Calculated properties

At the ωB97X-D3(BJ) level, gaseous ZrMeCl⁻ (doublet, anion of: chloro(methyl)zirconium) shows an internuclear separation R(Zr–C) of 2.236 Å, an internuclear separation R(Zr–Cl) of 2.435 Å and a θ_C-Zr-Cl of 145 degrees.
At the HSE06 on r2SCAN geometries level, an O atom (bonded to 1 In and 2 Ga at 1.82 to 2.25 Å) in amorphous In-Ga-Zn oxide (In:Ga:Zn = 2:2:1) (defect-free, quenched sample 4) (remark: such values missed their lab check; a learned potential made the glass) shows a C_Q (e²qQ/h) of ¹⁷O of 6.34 MHz.